aluminum nitride (AlN), Ca(Al)–Ge(Al) pair, charge -1, spin 1/2, about C1 symmetry, nucleus: Al with 4 N at 1.81 to 1.92 Å, 3.28 Å from the atom with the most spin
functional: PBEsol on HSE06 geometries
remark: this charge is never the stable one
aluminum-27 nuclear quadrupole coupling eQV_zz/h: -4.75 MHz
atomic spin population (Voronoi partitioning): 0.012 electrons